4-atom Fe nucleus on a Co(0001) substrate, lowest heaped or upright form by RPBE -> shortest Fe-Fe distance within the cluster 2.32 Å, shortest distance to a surface Co atom 2.41 Å, net Bader charge on the cluster 0.57 e, net Hirshfeld spin moment on the cluster 12.0 μB, adhesion energy against the free cluster frozen in this shape (positive if bound) 6.59 eV